a-HfO2 with a surface OH coverage of 6.7 per nm², reaction [C7H17NO2Si]H* + Hf(NMe2)4 → [C7H17NO2Si]Hf(NMe2)3* + HNMe2 (Hf(NMe2)4 = tetrakis(dimethylamido)hafnium) at a full inhibitor layer of (3-aminopropyl)triethoxysilane (bound by APTES + H* → SiC7H18NO2* + C2H6O; 1.7 per nm²), less one molecule per cell,, supercell area 1.19 nm², p_gas = 10 Pa
functional: transition-state theory on HSE06-D3(BJ)//r2SCAN+rVV10
remark: not checked against measurements; one patch of a glass that a learned potential made; the reference layer relaxed to a lower form; with estimated vibrations
log₁₀ of the net reaction rate per surface site (s⁻¹) at 150 °C, side reactions ignored: -7.5
log₁₀ of the net reaction rate per surface site (s⁻¹) at 250 °C, side reactions ignored: -6.9
log₁₀ of the net reaction rate per surface site (s⁻¹) at 350 °C, side reactions ignored: -6.7

bare TiN(100), reaction MoCl5 → MoCl4* + Cl* at a full inhibitor layer of 1,3-diisopropylimidazol-2-ylidene (bound by IiPr → C9H15N2* + ½ H2; 1.7 per nm²), less one molecule per cell,, 1.78 nm² cell, gas at 10 Pa
functional: transition-state theory on r2SCAN+rVV10
remark: not checked against measurements; its electronic state is in doubt; the product can fall back, so it assumes a further step that takes 1 s; with estimated vibrations
log₁₀ of the net reaction rate per surface site (s⁻¹) at 250 °C, side reactions ignored: 0.8
log₁₀ of the net reaction rate per surface site (s⁻¹) at 400 °C, side reactions ignored: 0.7
log₁₀ of the net reaction rate per surface site (s⁻¹) at 550 °C, side reactions ignored: 0.7

bare W(110), reaction HfCl4 → HfCl3* + Cl* at a full inhibitor layer of butanethiol (bound by BuSH → C4H9S* + ½ H2; 6.1 per nm²), less one molecule per cell,, 1.48 nm² cell, gas at 10 Pa
functional: transition-state theory on rev-vdW-DF2//r2SCAN+rVV10
remark: not checked against measurements; from a constrained structure, not a true saddle; the inhibitors move aside, over an unknown barrier; the product can fall back, so it assumes a further step that takes 1 s; the reference layer relaxed to a lower form; the top may be a constrained point on the way into the layer; the top of the way in, as none of the reaction's own was located; with estimated vibrations
log₁₀ of the net reaction rate per surface site (s⁻¹) at 150 °C, side reactions ignored: -11.0
log₁₀ of the net reaction rate per surface site (s⁻¹) at 250 °C, side reactions ignored: -9.2
log₁₀ of the net reaction rate per surface site (s⁻¹) at 350 °C, side reactions ignored: -9.5

amorphous SiO2 with 4.1 OH per nm², reaction O-H* + MoO2Cl2 → O-MoO2Cl* + HCl at a full inhibitor layer of (dimethylamino)dimethyl(octyl)silane (bound by SiMe2(nOct)(NMe2) + H* → SiC10H23* + C2H7N; 2.8 per nm²), less one molecule per cell,, 1.45 nm² cell, gas at 10 Pa
functional: transition-state theory on rev-vdW-DF2//r2SCAN+rVV10
remark: not checked against measurements; one patch of a glass that a learned potential made; the reference layer relaxed to a lower form; the slab has a lower form; with estimated vibrations
log₁₀ of the net reaction rate per surface site (s⁻¹) at 250 °C, side reactions ignored: -4.9
log₁₀ of the net reaction rate per surface site (s⁻¹) at 400 °C, side reactions ignored: -4.1
log₁₀ of the net reaction rate per surface site (s⁻¹) at 550 °C, side reactions ignored: -3.6